r²SCAN predicts that ordered Ta0.5Nb0.5VCr (P-4m2) (superlattice with 2/2 periodicity) has a density of states within about 0.4 eV of the Fermi level of 0.556 states/eV per atom.

r2SCAN+SOC gives Sn2AuPdCu2 (I4mm) (superlattice with 1/1 periodicity) a density of states within about 0.4 eV of the Fermi level of 0.309 states/eV per atom.

MS0 gives Ti2Co2Ni2GaAl (P-4m2) a density of states within about 0.4 eV of the Fermi level of 0.858 states/eV per atom.

r²SCAN predicts that TaTeSe3 (Ama2) has a density of states within about 0.4 eV of the Fermi level of 0.295 states/eV per atom.

WC predicts that ZnAsP (R3m) has a density of states within about 0.4 eV of the Fermi level of 0.312 states/eV per atom.

PBEsol gives CoTa2 (I4/mcm) a density of states within about 0.4 eV of the Fermi level of 0.910 states/eV per atom.

rMS-RPBEl gives Pt2FeV (P4/mmm) (remark: doubtful) a density of states within about 0.4 eV of the Fermi level of 0.602 states/eV per atom, a spin polarisation near the Fermi level of -72.22 % and a largest spin moment on one atom of 2.777 μB.

r²SCAN gives CaUSi4 (Pmma) (2 + 2 superlattice) (remark: not the ground state; doubtful: it relaxed to a cell whose proportions differ from the given one's by over 8%) a density of states within about 0.4 eV of the Fermi level of 0.634 states/eV per atom, a spin polarisation near the Fermi level of 27.35 % and a largest spin moment on one atom of 2.331 μB.